{"compound": "low-density amorphous structure of InGaZnO4 at 4.75 grams per cubic centimetre", "system": "H atom (neighbours Ga at 1.68 Å (which has 4 O), Zn at 1.83 Å (3 O); nearest O at 2.55 and 2.59 Å) at interstitial H (charge -1; as H on metal; nearest metals Ga at 1.7 Å, Zn at 1.8 Å, Ga at 3.1 Å, In at 3.4 Å and In at 3.5 Å)", "method": "HSE06 on r²SCAN geometries", "remark": "such values missed their lab check, which had only other elements; a learned potential made the glass; usually not the lowest form at this charge", "²H NMR quadrupolar coupling parameter C_Q [MHz]": 0.063, "asymmetry ηQ of the quadrupole coupling tensor": 0.28}